| compound | functional | result |
|---|---|---|
| a Σ9(114) grain boundary in Mo with B in hole 1 and B in hole 2 | PET-MAD (a learned potential) | segregation energy per point defect -2.38 eV; γGB -1.77 J/m2; grain boundary excess volume 0.663 Å |
| O on Fe(110) under +3% strain | BEEF-vdW (VASP, free layers: 2, layers: 4) | O adsorption energy at 1/4 ML coverage -3.20 eV; O adsorption energy (θ = 1/4 → 1/2 ML) -2.25 eV; oxygen adsorption energy for the coverage step from 1/2 to 1 ML -1.41 eV; vertical vibrational frequency of oxygen at a coverage of 1/4 monolayer 447 cm^-1 |
| In-doped a-Ti0.50Si0.50/Si contact sample 11 (dopant on Si site 1, layer 2, coordination: 1 Ti + 4 Si) | a tunnelling model on r2SCAN (VASP, relaxed) | log10 of the specific contact resistance in Ω cm² -8.84 |
| Tl migration along Si¹⁺–O–Si⁴⁺ at the Si(110)/SiO2 interface (model A, crossing 34, Si–O–Si angle 164°) under -3.8% strain | PET-MAD (a learned potential) | form. energy w.r.t. the atom in c-Si 1.75 eV; energy change ΔE of the diffusion jump 1.78 eV |